Computed values

ωB97X-D3(BJ) gives the product complex of the gas-phase protolysis Al(CH3CH(CH3)O)(CH3)2 + CH3OH → Al(CH3O)(CH3)2 + CH3CH(CH3)OH (spin-zero state) a H–O separation for the bond created by the reaction of 0.97 Å and a Mayer bond order of the H–O bond formed in the reaction of 0.90. ωB97X-D3(BJ) predicts that the transition state of the gas-phase protolysis Al(CH3CH(CH3)O)(CH3)2 + CH3SH → Al(CH3S)(CH3)2 + CH3CH(CH3)OH (singlet PES) has an incipient H–O bond distance of 1.35 Å and a H–O Mayer bond order (forming bond) of 0.27. r2SCAN gives a pair of hydrogen and oxygen interstitials in columbium (Nb) (space group Im-3m, no. 229) (supercell size: 108 sites) a H–O separation in the most stable configuration found of 4.08 Å.